DFT-PBEsol gives randomly placed Ar atoms on Rh sites in Rh (#225) (N_defects/N_sites = 5.8/100) a minimum Ar–Ar nearest-neighbor distance of 2.60 Å, a shortest Ar–Rh distance of 2.50 Å and a minimum Rh–Rh nearest-neighbor distance of 2.51 Å.